Q: What does r²SCAN on r²SCAN+rVV10 geometries give for a surface Al atom (bonded to 7 Al, and to O and C of the adsorbate; 0.3 Å above the adsorbate-free surface's top heavy atom) beside reacted CO2 (split into O (on Al) and CO (on Al)) on clean Al(111) (adsorbate coverage of 0.91 per nm²) (remark: other products may be lower)?
A: The atoms-in-molecules (AIM) charge on Al in the ground state is 1.21 e and the Bader atomic charge q(Al) in the core-hole final state, hole charge counted is 0.24 e.